Calculations on Rb2TlSn3F9 in Pm with DFT (r2SCAN) yield an E_form of -2.51 eV atom⁻¹.
With DFT (r2SCAN), we obtain for KCuTe2 in P4/nmm (wavelength: 633, thickness: 10) a minimum plasma frequency over polarization directions of 0.18 eV, a width of the transparency window above the lowest plasmon of 0.48 eV, a spectral reflectance at 633 nm of 66 %, a quasi-static Q_LSPR (−ε1/ε2) at 633 nm of 2.24, a lightness index L* of 76 and a CIELAB a* of 11.
With DFT (r2SCAN), we obtain for TlSnCl3 in R3c a density ρ of 4.13 g/cm^3, an E_compound − E_competing phases of 35 meV/atom and an energy of cohesion of 2.99 eV atom⁻¹.
Calculations on MgZnNBr in I212121 with DFT (r2SCAN) yield an E_compound − E_competing phases of 54 meV/atom.
Calculations on Zr3As in Pnma with PBEsol, at 300 K with vibrations yield a finite-temperature volume V at 300 K (DFT-PBEsol, vibrations included) of 20.37 Å³ per atom.
Calculations on La2TlH2 in I4/mmm with DFT (r2SCAN) yield a minimum over directions of the r2SCAN phonon-limited resistivity ρ at 300 K of 47.29 μΩ-cm.
Calculations on La7RuPt2 in Cmc21 with DFT-PBEsol yield a density ρ of 8.55 g/cm^3 and an electronic DOS g(EF) of 1.07 per eV per atom.
With DFT-PBEsol, we obtain for LiCu2TaO4 in C2/c a density ρ of 6.81 g/cm^3.